DFT results

According to PBEsol, Sn₄Co (110) (Ccce) (8.2 Å thick) has a D(E) averaged from about 0.2 eV below to about 0.2 eV above EF of 0.641 states/eV per atom. At the r2SCAN level, the (100) surface of Mg2HfGa5 (I4/mmm) (10.0 Å film) shows a D(E) averaged from about 0.2 eV below to about 0.2 eV above EF of 0.410 states/eV per atom. According to vdW-DF2, a (110) surface slab of Mo₃TaTi₂ (approximately 9 Å thick, with W on the outermost Ti sites) has a D(E) averaged from about 0.2 eV below to about 0.2 eV above EF of 0.882 states/eV per atom. According to MS1, a (001) surface slab of InTi₃ (~10 Å thick ({10-10} of the parent hexagonal lattice)) has a D(E) averaged from about 0.2 eV below to about 0.2 eV above EF of 0.989 states/eV per atom. According to HSE06, PtK₂RbO₄ (100) (I4̄m2) (12.7 Å thick) has a D(E) averaged from about 0.2 eV below to about 0.2 eV above EF of 0.570 states/eV per atom. At the r2SCAN level, Ni₃Pd₃Co (112̄0) (R3m) (5.2 Å thick) shows a D(E) averaged from about 0.2 eV below to about 0.2 eV above EF of 0.776 states/eV per atom, a spin polarization near the Fermi level of -58.24 % and a largest atomic spin magnetic moment of 2.125 μ_B. At the HSE06 level, BiAgMg (P4/nmm) shows a D(E) averaged from about 0.2 eV below to about 0.2 eV above EF of 0.136 states/eV per atom. At the HSEsol level, the (11-20) surface of SrIrNiZn (R3m) (4.2 Å film) shows a D(E) averaged from about 0.2 eV below to about 0.2 eV above EF of 0.407 states/eV per atom.